HSE06 run on rhombohedral KScC2O6 (space group R-3m, no. 166) finished: computed bandgap = 5.06 eV
HSE06 run on monoclinic SrC2O2N2 (strontium cyanate) (space group P21/c, no. 14) finished: computed bandgap = 3.74 eV
HSE06 run on trigonal AuNa3F4 (space group P-3m1, no. 164) finished: computed bandgap = 3.33 eV
HSE06 run on tetragonal LiInSe2 (lithium indium diselenide) (space group P-42c, no. 112) finished: computed bandgap = 2.30 eV [measured: LiInSe2 (Pna21): band gap 2.86 eV]